{"formula": "K2LiBiCl6", "sg": "P4/mmm", "xc": "PBE", "lowest optical phonon at the zone centre (negative if imaginary) [cm⁻¹]": -41.02}
{"formula": "HfSiO4", "sg": "F-43m", "xc": "PBE", "calculated band gap [eV]": 4.76, "experiment": "HfSiO4 (amorphous): band gap 6.0 eV"}
{"formula": "Se", "sg": "P3_121", "case": "-1% biaxial strain in the (0001) plane", "xc": "PBE+D3(BJ)", "lattice constant a [Å]": 4.017, "lattice constant c [Å]": 5.161, "density [g/cm³]": 5.456, "mean distance to the nearest neighbour [Å]": 2.448, "shortest distance from Se to its first shell of neighbours [Å]": 2.448, "longest distance from Se to its first shell of neighbours [Å]": 2.448, "experiment": "unstrained Se (P3121): a = 4.36, c = 4.95 Å (298 K, crystalline); unstrained Se (grey, P3121): density 4.8 g/cm³ (298 K)"}
{"formula": "HgCdBr4", "sg": "P-4m2", "xc": "vdW-DF", "electron effective mass [electron masses]": 0.36}
{"formula": "TlMgLa2", "sg": "Fm-3m", "xc": "PET-OMat-S (machine-learned potential)", "lowest optical phonon at the zone centre (negative if imaginary) [cm⁻¹]": 72.56}
{"formula": "ilmenite-type ZnSiO3", "xc": "r2SCAN+rVV10", "remark": "doubtful: it includes the strain energy of another functional's geometry", "energy relative to the C2/m structure [meV/atom]": -93.88}
{"formula": "Ni2PdPt", "sg": "R3m", "xc": "EAM (force field)", "bulk modulus [GPa]": 187}
{"formula": "InScO3", "sg": "R3c", "xc": "MACE-MPA-0 (machine-learned potential)", "shear modulus (Hill average) [GPa]": 71.39, "Young's modulus (Hill average) [GPa]": 186.7, "elastic constant C11 [GPa]": 274.4, "elastic constant C12 [GPa]": 134.2, "elastic constant C13 [GPa]": 103.9, "elastic constant C33 [GPa]": 234.2}
{"formula": "Ga2In3As2Sb3", "sg": "R3m", "xc": "PBE+D3", "volume [Å³ per atom]": 31.1}
{"formula": "In2CdMgSc2O8", "sg": "Pm", "xc": "MACE-MPA-0 (machine-learned potential)", "bulk modulus [GPa]": 117}
{"formula": "Cu7AgO4", "sg": "R-3m", "case": "-3% uniaxial strain along [1-100]", "xc": "PBE", "lattice constant a [Å]": 6.021, "lattice constant c [Å]": 15.78, "density [g/cm³]": 6.080, "mean distance to the nearest neighbour [Å]": 1.888, "shortest distance from O to its first shell of neighbours [Å]": 1.833, "longest distance from O to its first shell of neighbours [Å]": 1.913}
{"formula": "Sb2STe2", "case": "isolated sheet, -1.2% biaxial strain in its plane", "xc": "r2SCAN", "calculated band gap [eV]": 1.19}
{"formula": "Y4As2Te3", "sg": "P-6m2", "xc": "PBEsol", "volume [Å³ per atom]": 30.1}
{"formula": "ZnMgCd3SeTe4", "sg": "C222", "xc": "r2SCAN", "formation energy [eV per atom]": -0.69}
{"formula": "Sn2SSe", "sg": "R-3m", "case": "at 0.5 GPa", "xc": "PET-OMat-S (machine-learned potential)", "lowest optical phonon at the zone centre (negative if imaginary) [cm⁻¹]": -33.23}
{"formula": "Lu2Y2La2O9", "sg": "P3m1", "case": "+2.4% uniaxial strain along [0001]", "xc": "r2SCAN", "volume [Å³ per atom]": 14.4}
{"formula": "NiCoHfSi2", "sg": "I-4m2", "xc": "r2SCAN", "remark": "doubtful: it includes the strain energy of another functional's geometry", "formation energy [eV per atom]": -0.72}
{"formula": "Ni2CuO4", "sg": "Fd-3m", "case": "+1.6% biaxial strain in the (001) plane, other dimensions held", "xc": "PW91", "remark": "doubtful", "density of states within about 0.4 eV of the Fermi level [states/eV per atom]": 0.562}
{"formula": "Pb2Pd3Ga", "sg": "R-3m", "xc": "PBE", "density of states within about 0.2 eV of the Fermi level [states/eV per atom]": 0.590}
{"formula": "rutile VO2", "sg": "P42/mnm", "case": "-2% uniaxial strain along [001]", "xc": "LDA", "magnetic moment [μB per atom]": 0.00}
{"formula": "BSbO4", "sg": "I-4", "xc": "SevenNet-0+D3(BJ) (machine-learned potential)", "elastic constant C44 [GPa]": 25.83, "Poisson's ratio (Hill average)": 0.248, "longitudinal speed of sound in a polycrystal [km/s]": 3.917, "transverse speed of sound in a polycrystal [km/s]": 2.267, "elastic Debye temperature [K]": 315.6}
{"formula": "TiZnCu2S4", "sg": "I-4", "xc": "r2SCAN", "calculated smallest direct gap [eV]": 1.245}
{"formula": "Ga2NbTi", "sg": "Pmmm", "case": "-2.25% biaxial strain in the (001) plane", "xc": "PBE", "density of states within about 0.2 eV of the Fermi level [states/eV per atom]": 0.488, "mean Fermi velocity [10⁵ m/s]": 4.850, "energy relative to the unstrained cell [meV/atom]": 13.34, "mean in-plane stress, positive in tension [GPa]": -5.952}
{"formula": "AlGaIn2O6", "sg": "Cm", "xc": "LDA", "shortest distance from O to its first shell of neighbours [Å]": 1.808, "longest distance from O to its first shell of neighbours [Å]": 2.169}